First-principles data

Within DFT-r2SCAN, a Zn atom (bonded to 4 O; 3.24 Å from the defect) at interstitial H (charge +1; as a hydroxyl; nearest metals Ga at 2.3 Å, Zn at 2.4 Å, Zn at 2.5 Å, Ga at 2.6 Å and Zn at 3.2 Å) in non-crystalline InGaZnO₄ formed by cooling at 3 kelvin per picosecond (remark: not checked against measurements; a learned potential made the glass; without the cell's charged background, about 0.2 eV higher per unit of positive charge; with the core hole its sign may differ) is found to have an initial-state Zn 1s binding-energy shift (relative to its element's mean in the defect-free film) of -0.34 eV and an initial-state Zn 1s binding-energy shift (relative to the same atom without the defect) of 0.12 eV.